Calculated properties

Crystal & Functional & Remark & Activation barrier from the adsorbed reactant [eV] \\
\hline
RuO$_{3}$(OH)(ads) → RuO$_{4}$(ads) + H(ads) on Al-terminated RuAl(100) & optB88-vdW//rev-vdW-DF2 & the same calculation in rev-vdW-DF2 missed its lab check & 1.32 \\